With GGA-PBEsol, we obtain for ordered PbZr₀.₅Ti₀.₅O₃ in P4mm, no. 99 (under 2.5 GPa) a ΔH relative to P4/mmm of -32.47 meV per atom.

Calculations on CuTlO₂ in P6₃/mmc, no. 194 (under 12 GPa) with PBE+D4+U (remark: doubtful: it includes the strain energy of another functional's geometry) yield a ΔH relative to P4/mmm of 44.90 meV per atom.

With LDA, we obtain for ordered MgZr₀.₅Ti₀.₅O₃ in P4/mmm, no. 123 (input structure: Cmmm, pressure: 5 GPa) (remark: doubtful: it includes the strain energy of another functional's geometry) a ΔH relative to P4/mmm of -0.010 meV per atom.